Simulation summary

Al3Sc (space group Pm-3m), randomly placed Sb atoms on Al sites, 12.0 per 100 lattice sites, or 16% of the Al sites, atoms at rest, averaged over directions / r²SCAN + Kubo-Greenwood on PBEsol geometries / residual resistivity: 38.4 μΩ cm / residual resistivity per defect concentration: 3.2 μΩ cm per % of sites